Calculated properties

Q: What does r²SCAN give for Sc2AsP (P63/mmc)?
A: The absorptive part ε2 of the interband dielectric function averaged from 800 to 2500 nm is 9.1.

Q: What does r²SCAN give for Zr2NiRuSb2 (I-42d)?
A: The energy separation ΔE to the next valence band is 0.14 eV.

Q: What does r²SCAN give for CaCuGe (P-6m2)?
A: The ρλ product along the least favorable axis is 19.4 ×10⁻¹⁶ Ω m².

Task: estimate the r²SCAN result for NaBaAlS3 (Pnma).
Answer: energy separation ΔE to the next valence band 0.00 eV

Task: estimate the r²SCAN result for BMnOP (No. 26).
Answer: Mn 3d PDOS per atom integrated over occupied states 5.4, centre of gravity of the occupied Mn 3d states with respect to the Fermi energy -3.96 eV, B 2p PDOS per atom integrated over occupied states 1.5, centre of gravity of the occupied B 2p states with respect to the Fermi energy -6.76 eV, P 3p PDOS per atom integrated over occupied states 3.9 and centre of gravity of the occupied P 3p states with respect to the Fermi energy -4.00 eV

Task: estimate the r²SCAN result for Ag2InSnSr (No. 44).
Answer: compression modulus 54 GPa

Task: estimate the r2SCAN+U result for Bi3Mn2O7 (Cm).
Answer: electron effective mass at 12° from the normal to the bc plane 0.66 m_e, me* (12° from [001]) 1.1 m_e and me* along b 6.7 m_e

Q: What does r²SCAN give for BaP2RhTi (No. 119)?
A: The interband ε2 at 0.5 eV is 15, the interband ε2 at 0.75 eV is 19, the interband ε2 at 1 eV is 17, the interband ε2 at 1.25 eV is 13, the interband ε2 at 1.5 eV is 11 and the interband ε2 at 2 eV is 7.2.

Q: What does r2SCAN+rVV10 give for BiPr2Rb3S6 (No. 12)?
A: The main component Vzz of the EFG tensor at Bi is -4.57 ×10²¹ V/m², the quadrupole asymmetry parameter for bismuth is 0.00, the magnitude of e²qQ/h at the Bi site is 46.6 MHz and the max. NQR freq. (Bi) is 7.76 MHz.

Q: What does r²SCAN give for Ba4Ca3 (No. 139)?
A: The g(EF) is 0.74 per eV per atom.

Task: estimate the r²SCAN result for Ge7Ti4Zn (No. 119).
Answer: interband ε2 at 3 eV 22 and interband ε2 at 5 eV 14

Task: estimate the r2SCAN+rVV10 result for BaSr2CdBr8 (P2/m).
Answer: average volume of barium atoms by Bader partitioning 28.6 Å^3, average volume of strontium atoms by Bader partitioning 19.8 Å^3, average volume of cadmium atoms by Bader partitioning 17.3 Å^3 and average volume of bromine atoms by Bader partitioning 42.2 Å^3

Q: What does r²SCAN give for AgCu2PS4 (No. 31)?
A: The compression modulus is 77 GPa.

Q: What does r2SCAN+rVV10 give for Sr2ZnAs (Amm2)?
A: The real part of the dielectric constant at a wavelength of 633 nm is 13 and the Im(ε) at 633 nm is 10.

Task: estimate the r²SCAN result for GaIrMnTa (No. 216).
Answer: elastic modulus c11 398 GPa, elastic modulus c12 184 GPa and elastic modulus c44 140 GPa

Task: estimate the r2SCAN+U result for Bi2MnO6Sn (No. 146).
Answer: Bi 6s PDOS per atom integrated over occupied states 1.8, occupied Bi 6s band center relative to the valence band maximum -9.21 eV, Bi 6p PDOS per atom integrated over occupied states 1.4, occupied Bi 6p band center relative to the valence band maximum -4.39 eV, Mn 3d PDOS per atom integrated over occupied states 5.2 and occupied Mn 3d band center relative to the valence band maximum -2.29 eV

Q: What does r²SCAN give for Ge3InNi4Sr2 (No. 115)?
A: The L* is 79, the CIELAB a* is 2, the color parameter b* is 13 and the C*ab is 13.

Task: estimate the r²SCAN result for NbVMn2 (Pmma).
Answer: absorptive part ε2 of the interband dielectric function averaged from 800 to 2500 nm 31

Q: What does r²SCAN give for In8Pd4Y (No. 139)?
A: The In 5p PDOS per atom integrated over occupied states is 2.1 and the centre of gravity of the occupied In 5p states with respect to the Fermi energy is -3.70 eV.

Task: estimate the r²SCAN result for Au4ScY (No. 123) (remark: metallic, and in good metals electrons carry most of the heat).
Answer: electronic thermal conductivity κe at room temperature estimated using the Wiedemann-Franz law 62 W/(m·K), bulk modulus divided by modulus of rigidity 2.57, vl 3.73 km/s, transverse sound velocity 1.89 km/s, Debye sound velocity vD 2.12 km/s, Debye temperature 234 K and κph,min 0.57 W/(m·K)

Task: estimate the r²SCAN result for HgPdPr (No. 189).
Answer: g(EF) 0.67 per eV per atom

Task: estimate the HSE06 result for Ca2MoO6U (No. 146).
Answer: maximum absolute site-projected moment within Mo spheres 1.70 μB and maximum absolute site-projected moment within U spheres 0.97 μB

Q: What does r2SCAN shifted to the HSE06 gap with spin–orbit coupling give for Cs4PbS12U3 (No. 229)?
A: The α at 589 nm (direct transitions only) is 25 per μm and the ideal solar cell efficiency for a 0.5 μm thick absorber with direct absorption only is 30.8 %.

Q: What does r²SCAN give for Ag2Ge2Sm (No. 139)?
A: The elastic modulus c11 is 148 GPa, the elastic modulus c12 is 59.9 GPa, the elastic modulus c13 is 67.8 GPa, the elastic modulus c33 is 146 GPa, the elastic modulus c44 is 55.3 GPa and the elastic modulus c66 is 41.9 GPa.

Task: estimate the r²SCAN result for CuIrTa (No. 44).
Answer: ρλ product along the least favorable axis 34.7 ×10⁻¹⁶ Ω m²

Task: estimate the r²SCAN result for La2Ga6Sn (P-3m1).
Answer: interband ε2 at 0.5 eV 105, interband ε2 at 0.75 eV 66, interband ε2 at 1 eV 56, interband ε2 at 1.25 eV 41, interband ε2 at 1.5 eV 39 and interband ε2 at 2 eV 28

Task: estimate the r2SCAN+U result for In6PuO12 (R-3).
Answer: volume magnetization μ0M 0.096 T

Task: estimate the r2SCAN+rVV10 shifted to the HSE06 gap result for C8H12Br4Se (P-1).
Answer: calculated E_onset − Eg 0.08 eV, E_onset (direct absorption, α = 10/μm) 3.54 eV, α at 589 nm (direct transitions only) 0.00 per μm and ideal solar cell efficiency for a 0.5 μm thick absorber with direct absorption only 1.5 %

Task: estimate the r2SCAN+rVV10 result for As2Rb4Se5 (No. 8).
Answer: Rb 4p PDOS per atom integrated over occupied states 6.0, occupied Rb 4p band center relative to the valence band maximum -10.63 eV, As 4s PDOS per atom integrated over occupied states 1.8, occupied As 4s band center relative to the valence band maximum -10.42 eV, As 4p PDOS per atom integrated over occupied states 3.0 and Se 4p PDOS per atom integrated over occupied states 4.8

Task: estimate the r²SCAN result for Bi2CaO9Sr3 (No. 2).
Answer: bulk modulus divided by modulus of rigidity 2.11, vl 5.31 km/s, transverse sound velocity 2.86 km/s, Debye sound velocity vD 3.19 km/s, Debye temperature 387 K and κph,min 1.0 W/(m·K)

Q: What does r²SCAN give for Cr3GaSe5 (No. 12)?
A: The main component Vzz of the EFG tensor at Ga is 2.24 ×10²¹ V/m², the quadrupole asymmetry parameter for gallium is 0.41, the magnitude of e²qQ/h at the Ga site is 9.25 MHz and the max. NQR freq. (Ga) is 4.75 MHz.

Task: estimate the r²SCAN result for GeNi2Sc2 (No. 71).
Answer: real part of the dielectric constant at a wavelength of 633 nm 1.3 and Im(ε) at 633 nm 18